GaNi3Mo6N2 [C2, #5] by DFT (r2SCAN) → bulk modulus 279 GPa
Ca3SbAs [Pnma, #62] by r2SCAN+rVV10 → bulk modulus 40 GPa
ordered Sr0.5Ca0.5HoSbSe [I4/mmm, #139] by DFT (r2SCAN) → bulk modulus 57 GPa
TlAc3O [Pm-3m, #221] by r2SCAN+rVV10 → bulk modulus 60 GPa
ZnAlBO4 [Pnma] by DFT (r2SCAN) → bulk modulus 193 GPa
In8BeZn4CdPbSe20 [I-4, #82] by r2SCAN+rVV10 → bulk modulus 39 GPa
La2SrO4 [R-3m, #166] by r2SCAN+U → bulk modulus 109 GPa
Al2Ba3As4 [C2/c, #15] by r2SCAN+rVV10 → bulk modulus 45 GPa
Ca7Ge9O24 [P1] by DFT (r2SCAN) → bulk modulus 118 GPa
Pt2NiFe3 [C2/m, #12] by DFT (r2SCAN) → bulk modulus 203 GPa
MnNiSi2O6 [P21/c, #14] by r2SCAN+U → bulk modulus 118 GPa
Au2Ir2Ti3 [I4/mmm, #139] by DFT (r2SCAN) → bulk modulus 184 GPa
Cr5Al8 [I4/m] by DFT (r2SCAN) → bulk modulus 95 GPa
Hf4C2O [C2/m, #12] by DFT (r2SCAN) → bulk modulus 193 GPa
SnSe5 [C2/m, #12] by r2SCAN+rVV10 → bulk modulus 33 GPa
GaAsO3 [P6322, #182] by DFT (r2SCAN) → bulk modulus 39 GPa
CdCu2GeSe2S2 [C2, #5] by DFT (r2SCAN) → bulk modulus 70 GPa
ZnNa2SiSe3S [P1, #1] by r2SCAN+rVV10 → bulk modulus 32 GPa
Tl2Pt3 [P63/mmc, #194] by DFT (r2SCAN) → bulk modulus 92 GPa
ordered Cs0.5Na0.5SrRu3As3 [P4mm, #99] by r2SCAN+rVV10 → bulk modulus 44 GPa
Bi3Ba7 [I4/mmm, #139] by r2SCAN+rVV10 → bulk modulus 21 GPa
Au5Os4Re5Hf12 [P4/mmm, #123] by DFT (r2SCAN) → bulk modulus 203 GPa
Al2NiMn [P-3m1, #164] by DFT (r2SCAN) → bulk modulus 117 GPa
Ga2Ta3C2 [P63/mmc, #194] by DFT (r2SCAN) → bulk modulus 196 GPa
KMoO3(OH) [P212121] by DFT (r2SCAN) → bulk modulus 21 GPa
PbSr2Li6O6 [R-3, #148] by DFT (PBEsol) → bulk modulus 84 GPa
Sn2Zr6C [Fm-3m, #225] by DFT (PBEsol) → bulk modulus 126 GPa
ordered In3AsSe2.5S0.5 [Pm, #6] by r2SCAN+rVV10 → bulk modulus 36 GPa
ScSbO4 [Pnc2] by r2SCAN+rVV10 → bulk modulus 188 GPa
RhY2Ge6 [Cmce, #64] by DFT (r2SCAN) → bulk modulus 100 GPa
Pb4Pt3Pd [P21/m, #11] by DFT (r2SCAN) → bulk modulus 98 GPa
Cu8Bi23GdO48 [C2, #5] by r2SCAN+U → bulk modulus 50 GPa